Computed values

formula & system & theory & remark & Fermi level, counted upwards from the conduction band minimum, at which the ion takes two electrons and parts into a neutral O vacancy and a distant ion (charge +1) [eV] \\
\hline
O-site Cl dopant in amorphous InGaZnO (In/Ga/Zn = 1/3/2) & at an O site originally bonded to Ga at 1.89 Å, Zn at 1.99 Å, Zn at 1.99 Å, Zn at 2.00 Å & HSE06 (relaxed in HSE06) & a learned potential made the glass; not checked against measurements; one site in one model; may include the glass's own relaxation; includes a lasting rearrangement of the glass & 0.35 \\
Cl on O's site in amorphous In-Ga-Zn oxide (In:Ga:Zn = 1:3:6) & at an O site originally bonded to Ga at 1.82 Å, Zn at 1.87 Å, Zn at 1.94 Å & HSE06 (relaxed in HSE06) & a learned potential made the glass; not checked against measurements; one site in one model & -0.34 \\
O-site Cl dopant in amorphous InGaZnO (In/Ga/Zn = 1/4/1) & at an O site originally bonded to Zn at 1.96 Å, Zn at 1.98 Å, Ga at 2.02 Å, In at 2.17 Å & HSE06 & a learned potential made the glass; not checked against measurements; one site in one model & 0.39 \\
O-site Cl dopant in amorphous InGaZnO (In/Ga/Zn = 2/3/1) & at an O site originally bonded to Ga at 1.84 Å, Ga at 1.87 Å, In at 2.07 Å & HSE06 & a learned potential made the glass; not checked against measurements; one site in one model; includes a lasting rearrangement of the glass & -0.03 \\
amorphous InGaZnO₄ (quenching rate = 270 K/ps) with one O atom replaced by F & at an O site originally bonded to Zn at 1.89 Å, Zn at 1.95 Å, Zn at 2.10 Å, In at 2.17 Å & HISS & a learned potential made the glass; not checked against measurements; one site in one model & 0.23 \\
O-site F dopant in amorphous InGaZnO (In/Ga/Zn = 3/1/2) & at an O site originally bonded to Ga at 1.85 Å, Zn at 2.02 Å, Zn at 2.05 Å, In at 2.11 Å & r2SCAN & a learned potential made the glass; not checked against measurements; one site in one model & 0.71 \\
Cl on O's site in amorphous In-Ga-Zn oxide (In:Ga:Zn = 4:2:3) & mean over sites & HISS & a learned potential made the glass; not checked against measurements; some of the neutral vacancies are shallow in r2SCAN, and may ionise in a larger cell & 0.27 \\
O-site Cl dopant in amorphous InGaZnO (In/Ga/Zn = 5/1/6) & at an O site originally bonded to Zn at 1.94 Å, Zn at 1.97 Å, Zn at 2.03 Å, In at 2.10 Å & HISS & a learned potential made the glass; not checked against measurements; one site in one model; includes a lasting rearrangement of the glass & 0.77 \\
fluorine substituting for oxygen in amorphous gallium zinc oxide with Ga:Zn = 1:1 & at an O site originally bonded to Ga at 1.79 Å, Zn at 1.90 Å, Zn at 1.95 Å & r2SCAN & a learned potential made the glass; not checked against measurements; one site in one model & 0.11 \\
chlorine substituting for oxygen in amorphous indium zinc oxide with In:Zn = 1:3 & mean over sites & HISS & a learned potential made the glass; not checked against measurements; some of the neutral vacancies are shallow in r2SCAN, and may ionise in a larger cell & 0.55 \\
fluorine substituting for oxygen in amorphous indium zinc oxide with In:Zn = 5:1 & at an O site originally bonded to Zn at 1.93 Å, In at 2.10 Å, In at 2.14 Å & HISS & a learned potential made the glass; not checked against measurements; one site in one model & 1.24 \\
chlorine substituting for oxygen in amorphous indium zinc oxide with In:Zn = 1:5 & mean over sites & r2SCAN & a learned potential made the glass; not checked against measurements; the sites that gave a value needn't be typical; some of the neutral vacancies are shallow in r2SCAN, and may ionise in a larger cell & 1.07 \\